* Zn3PdPt2Zr3 (P31m), Al_Zn center, 1/9 substitution: HSE03 electronic density of states near the Fermi level (within about 0.4 eV) 0.527 states/eV per atom
* ordered Ta5Ge2.5Si0.5 (F222), W_Ta center (4-fold site), 1/20 substitution: r2SCAN electronic density of states near the Fermi level (within about 0.4 eV) 0.395 states/eV per atom
* InIrGd (P31m), Ni_Ir center (next to 6 Gd and 3 In), 1/9 substitution: HSE06 electronic density of states near the Fermi level (within about 0.4 eV) 0.528 states/eV per atom, DOS spin polarization near EF 10.76 %, total spin moment ms of the cell 64.81 μ_B, largest atomic spin magnetic moment 7.136 μ_B
* Al2Ti6N (P-3m1), Ge_Al center, 1/6 substitution: HSE06 (remark: doubtful: the cells may differ in a second way, such as a distortion that only some of them made, so their differences needn't come from the stated change) electronic density of states near the Fermi level (within about 0.4 eV) 0.582 states/eV per atom
* Y6AsS5 (C2/m): HSE06 electronic density of states near the Fermi level (within about 0.4 eV) 0.350 states/eV per atom
* Mg2Fe3P (R-3m): r2SCAN (remark: not the ground state) electronic density of states near the Fermi level (within about 0.4 eV) 0.643 states/eV per atom, DOS spin polarization near EF -39.18 %, largest atomic spin magnetic moment 2.277 μ_B
* AuLaSi (P6_3/mmc), neutral La_i center, simulation box of 24 atoms: r2SCAN+SOC electronic density of states near the Fermi level (within about 0.4 eV) 0.446 states/eV per atom
* Hf3Zr2CN4 (I4/mmm): r2SCAN+SOC (remark: doubtful) electronic density of states near the Fermi level (within about 0.4 eV) 0.255 states/eV per atom
* Pt2ThSi2 (Fmmm): HSE06 electronic density of states near the Fermi level (within about 0.4 eV) 0.369 states/eV per atom
* MoV2Se6 (P-1): HSE06+D3(BJ) electronic density of states near the Fermi level (within about 0.4 eV) 0.226 states/eV per atom
* Al9NbTi2 (I4/mmm): optB88-vdW electronic density of states near the Fermi level (within about 0.4 eV) 0.369 states/eV per atom
* BaRhCu2 (R3m), Sr substituting for Ba, 1 in 8: HSE06 electronic density of states near the Fermi level (within about 0.4 eV) 0.387 states/eV per atom
* Al8Fe4Sc (I4/mmm), neutral Sc_Fe center, simulation box of 26 atoms: HSE06 electronic density of states near the Fermi level (within about 0.4 eV) 0.311 states/eV per atom, DOS spin polarization near EF -18.85 %, total spin moment ms of the cell 14.23 μ_B, largest atomic spin magnetic moment 2.566 μ_B
* Ni5Sb2 (P-1): LDA electronic density of states near the Fermi level (within about 0.4 eV) 0.773 states/eV per atom
* SnNiCuAg (R-3m): LDA electronic density of states near the Fermi level (within about 0.4 eV) 0.427 states/eV per atom
* Mo5W7 (Cmmm), neutral V_W center (site 1 of 3), simulation box of 24 atoms: r2SCAN+SOC electronic density of states near the Fermi level (within about 0.4 eV) 0.522 states/eV per atom
* ordered SnSi2.5Ge2.5C (P1), neutral Ge_Sn center (next to 4 Ge), simulation box of 28 atoms: r2SCAN+rVV10 electronic density of states near the Fermi level (within about 0.4 eV) 0.094 states/eV per atom
* ordered Ta0.5Nb0.5As0.125P0.875 (Cm): PBEsol electronic density of states near the Fermi level (within about 0.4 eV) 0.209 states/eV per atom
* AgLaCaSi3 (Fmmm), Al_Si center (site 1 of 2), 1/12 substitution: LDA electronic density of states near the Fermi level (within about 0.4 eV) 0.343 states/eV per atom
* Zn2Cu7 (P-62m): LDA electronic density of states near the Fermi level (within about 0.4 eV) 0.278 states/eV per atom
* PdPt4FeP (P4/mmm): r2SCAN (remark: not the ground state) electronic density of states near the Fermi level (within about 0.4 eV) 0.410 states/eV per atom, DOS spin polarization near EF -43.70 %, largest atomic spin magnetic moment 3.623 μ_B
* ordered Sc1.5In0.5N (P6_3/mmc), C_N center, 1/12 substitution: HSE06 (remark: doubtful) electronic density of states near the Fermi level (within about 0.4 eV) 0.273 states/eV per atom
* Ti3C2Si (P6_3/mmc), Pd_Si center, 1/8 substitution: r2SCAN electronic density of states near the Fermi level (within about 0.4 eV) 0.333 states/eV per atom
* AlCu7 (Fm-3m), neutral V_Al center, simulation box of 32 atoms: MS-PBEl electronic density of states near the Fermi level (within about 0.4 eV) 0.302 states/eV per atom